crystal & symmetry & method & remark & E_surf [J/m²] \\
\hline
(10-14)-oriented Zn2InSbO6 surface & R3 & DFT (r2SCAN) & - & 1.41 \\
(001)-oriented Cu2CdSiTeS3 surface & Cm & DFT (r2SCAN) & may be polar & 0.83 \\